We ran GGA-PBEsol on HgCd3Se2Te2 [R3m, no. 160] (-2% isotropic strain within the (10-10) plane) and found that its E_strain is 5.014 meV/atom and its average in-plane stress (tensile positive) is -1.281 GPa.